Ca2NiGa3Al4 (space group P-4m2, no. 115)
functional: WC
cell volume per atom: 19 Å³ per atom

PdNiIn2 (space group P3m1, no. 156)
functional: PET-OMat-S (machine-learned potential)
remark: without LO-TO splitting
highest phonon wavenumber at q = 0 (without LO–TO splitting): 200 cm⁻¹